First-principles data

OH-terminated α-cristobalite SiO2(101) bearing 4.9 single Si–OH groups per square nanometer, C atom (in C4H11O3Si; bonded to 2 H, O and C; one of 2 alike) of the adsorbed product of the step O-Si(OEt)3* + H2O → O-Si(OH)(OEt)2* + EtOH (earlier: Si(OEt)4 binds at O-H and loses OEt as EtOH), 0.61 nm⁻² coverage; HSE06 ΔSCF on r2SCAN+rVV10 geometries (remark: its lab check passed, but had no case like this; the product may have lower forms); C 1s BE (vs. E_vac of the adsorbate-free surface, one-point calibration to experiment) 292.22 eV